P-3m1 CaCd2As2 (0001)/P6_3/mmc WSe2 (0001) by r2SCAN+rVV10 -> ideal work of separation 0.41 J/m2, minimum distance across the interface d_min 2.96 Å, interface dipole barrier 0.12 eV